Rh₂FeTa [P4/mmm, tetragonal] was studied in HISS (remark: doubtful: it relaxed to a cell whose proportions differ from the given one's by over 8%), where its density of states within about 0.2 eV of the Fermi level equals 0.227 states/eV per atom, its spin polarisation near the Fermi level equals -56.49 % and its largest spin moment on one atom equals 3.348 μB.
In₄Cu₂Ni [R-3m, rhombohedral] was studied in r2SCAN+rVV10, where its density of states within about 0.2 eV of the Fermi level equals 0.410 states/eV per atom.
Within r2SCAN+SOC, Ti₃NbSb₂P₂ [P3m1, trigonal] (+3% [0001] uniaxial strain) is found to have a density of states within about 0.2 eV of the Fermi level of 0.431 states/eV per atom.
Within DFT-PBEsol, Heusler InNi₂Ti is found to have a density of states within about 0.2 eV of the Fermi level of 0.867 states/eV per atom, a mean Fermi velocity of 2.768 10⁵ m/s, a shear modulus (Hill average) of 51.12 GPa, a Young's modulus (Hill average) of 139.1 GPa, an elastic constant C11 of 205.1 GPa and an elastic constant C12 of 146.6 GPa.
Within TM, Nb₄B₂SnAs [P-6m2, hexagonal] is found to have a density of states within about 0.2 eV of the Fermi level of 0.397 states/eV per atom.
Within optB88-vdW, Ti2VCN2 [I4/mmm] is found to have a density of states within about 0.2 eV of the Fermi level of 0.424 states/eV per atom.
Al₅Zn₃ [Cmmm, orthorhombic] was studied in DFT (LDA), where its density of states within about 0.2 eV of the Fermi level equals 0.329 states/eV per atom.
Within HSE03, Zn₂PdNi₂Ca [P-3m1, trigonal] is found to have a density of states within about 0.2 eV of the Fermi level of 0.336 states/eV per atom, a shear modulus (Hill average) of 33.51 GPa, a Young's modulus (Hill average) of 88.00 GPa, an elastic constant C11 of 169.7 GPa, an elastic constant C12 of 77.33 GPa and an elastic constant C13 of 45.42 GPa.
Ni₃CoLa₄Ca₂ [Cm, monoclinic] (+2% biaxial strain parallel to (001)) was studied in HSE12s, where its density of states within about 0.2 eV of the Fermi level equals 0.747 states/eV per atom, its energy relative to the unstrained cell equals 5.111 meV/atom and its mean in-plane stress, positive in tension equals 1.358 GPa.
Within DFT-HSE06, Pd5Ge [C2/m] is found to have a density of states within about 0.2 eV of the Fermi level of 0.380 states/eV per atom.
Within DFT-r2SCAN, Pd₅PtGeSi₂ [Amm2, orthorhombic] is found to have a density of states within about 0.2 eV of the Fermi level of 0.190 states/eV per atom.
Within DFT-PBEsol, PtPd₃ [I4/mmm, tetragonal] (in the Rh₃Pt lattice) is found to have a density of states within about 0.2 eV of the Fermi level of 1.883 states/eV per atom, a mean Fermi velocity of 2.910 10⁵ m/s, a Drude plasma energy (mean over directions) of 7.108 eV, a Drude plasma energy (in the basal plane) of 7.329 eV, a Drude plasma energy (along c) of 6.644 eV and a resistivity times mean free path, ρλ (mean over directions) of 4.143 10⁻¹⁶ Ω m².
Within r2SCAN+rVV10, IrNi5 [Cmmm] is found to have a density of states within about 0.2 eV of the Fermi level of 1.144 states/eV per atom, a spin polarisation near the Fermi level of -67.65 % and a largest spin moment on one atom of 0.856 μB.
Cu₇Ge [Fm-3m, cubic] (shear strain of +1.5% between the [110] and [001] directions) was studied in BEEF-vdW, where its density of states within about 0.2 eV of the Fermi level equals 0.269 states/eV per atom, its energy relative to the unstrained cell equals 0.646 meV/atom and its shear stress equals 1.099 GPa.
Ti₂Hf₂CN₃ [Cmmm, orthorhombic] was studied in r2SCAN+SOC, where its density of states within about 0.2 eV of the Fermi level equals 0.336 states/eV per atom.
Within HSEsol, Ag₃ZrSc₂ [P4/mmm, tetragonal] is found to have a density of states within about 0.2 eV of the Fermi level of 0.714 states/eV per atom.